Ag$_{2}$SiSe$_{3}$ (P2$_{1}$/c) by HSE06 → shortest Si–X distance (X in the first shell) 2.242 Å, longest Si bond length in the first coordination shell 2.327 Å
Si3C2 (Cm) by r²SCAN → shortest Si–X distance (X in the first shell) 1.837 Å, longest Si bond length in the first coordination shell 2.352 Å
Sn2GeSi (C2) by r²SCAN → shortest Si–X distance (X in the first shell) 2.376 Å, longest Si bond length in the first coordination shell 2.616 Å
Ga4SiO8 (C2/m) by r²SCAN → shortest Si–X distance (X in the first shell) 1.718 Å, longest Si bond length in the first coordination shell 1.880 Å
α-strontium metasilicate by r²SCAN → shortest Si–X distance (X in the first shell) 1.591 Å, longest Si bond length in the first coordination shell 1.672 Å
GeSiCSn (Cc) by HSE06 → shortest Si–X distance (X in the first shell) 1.923 Å, longest Si bond length in the first coordination shell 1.923 Å
ZnSiPSb (Cc) by r²SCAN → shortest Si–X distance (X in the first shell) 2.280 Å, longest Si bond length in the first coordination shell 2.575 Å